{"compound": "MoGeO4", "space_group": "P-42_1m", "method": "MACE-MPA-0 (machine-learned potential)", "GH [GPa]": 91.67, "aggregate Young's modulus Y (VRH) [GPa]": 238.3, "elastic stiffness constant C11 [GPa]": 257.7, "elastic stiffness constant C12 [GPa]": 169.1, "elastic stiffness constant C13 [GPa]": 136.7, "elastic stiffness constant C33 [GPa]": 403.6}
{"compound": "Ag2KRbCl6", "space_group": "P-1", "system": "under 2 GPa", "method": "HSE06", "computed energy band gap [eV]": 0.00}
{"compound": "ReRb2Cl6", "space_group": "Fm-3m", "method": "HSE06", "largest atomic spin magnetic moment [μ_B]": 2.616}
{"compound": "Al5In2As6Sb", "space_group": "R3m", "system": "uniaxially strained by -0.75% along [1-100]", "method": "PBEsol", "energy relative to the unstrained structure [meV per atom]": 0.264, "tension-positive uniaxial stress [GPa]": -0.533}